DFT-r2SCAN gives BiLi2NaI6 [R3] (+3% biaxial strain in the (0001) plane) a static dielectric constant κ of 17.4. DFT-PBEsol gives AlInZn3Se6 [R3] (remark: doubtful) a static dielectric constant κ of 10.5. DFT-r2SCAN gives K2PF5 [I4mm] a static dielectric constant κ of 7.5. DFT-PBEsol gives BiCaAsO6 [P312] (-1% biaxial strain in the (11-20) plane) a static dielectric constant κ of 12.1. DFT-r2SCAN predicts that TaRb3Se2Po2 [Fmm2] has a static dielectric constant κ of 7.6. DFT-r2SCAN gives ZrZnF6 [R-3] (-0.8% uniaxial strain along [0001]) a static dielectric constant κ of 6.7. r2SCAN+D3(BJ)-ATM gives Cs5CuAs2 [R-3m] a static dielectric constant κ of 15.3. DFT-PBEsol predicts that BaO2 [Immm] has a static dielectric constant κ of 12.3. Measurements on BaO2 (C11, I4/mmm) find a static permittivity of 10.7 (at 2 MHz).